Computed values

formula & space group & case & functional & remark & result \\
\hline
m-hafnia & - & complex formed by hydrogen in an interstitial position and calcium substituting for hafnium (Hᵢ–Ca_Hf), ground-state configuration in each charge state & HSE06 & the pair may not be bound; not checked against measurements & ΔE_form at ε_vol = -1.5% (hydrostatic), q = -3, E_F at VBM 273 meV; ΔE_form at ε_vol = +1.5% (hydrostatic), q = -3, E_F at VBM -219 meV; formation energy at +2% (001) biaxial strain relative to the unstrained crystal, charge state -3, Fermi level at the valence band maximum -510 meV; formation energy relative to the unstrained crystal at -1% strain under [100] uniaxial stress, charge -3, Fermi energy at the valence band edge 186 meV; formation energy relative to the unstrained crystal at +1% strain under [100] uniaxial stress, charge -3, Fermi energy at the valence band edge -187 meV \\
one N atom on free-standing graphene with a divacancy rebuilt as three pentagons and three heptagons & - & - & HSE06-D3(BJ) on r2SCAN+rVV10 geometries & r2SCAN+rVV10 missed the one such barrier measured; bonds of the sheet break open; only between two bound sites, not for getting free; leaving the opening costs more; partly strain, at r2SCAN+rVV10's lattice constant & penetration barrier through the sheet from the landing site 0.07 eV \\
reaction Ru(dmbd)(CO)3* → Ru(CO)3* + dmbd* on Al/Ru-terminated RuAl(110) & - & dmbd: 2,3-dimethylbutadiene & RPBE//rev-vdW-DF2 & only an estimate, as no saddle converged & forward barrier E_a,fwd, referenced to the adsorbed reactant 1.17 eV; transition-state energy relative to the gas-phase reactant 0.76 eV \\
cubic Ta (tantalum metal) & Im3̄m & Co on Ta's site at the 1/2⟨111⟩ edge dislocation, 1/2⟨111⟩(110) slip system, dislocation line along ⟨112⟩, one defect every 8.0 Å along the dislocation & RPBE on PBEsol geometries & the same calculation in r2SCAN missed its lab check & segregation energy to the dislocation, sign chosen so that positive means attraction 0.84 eV \\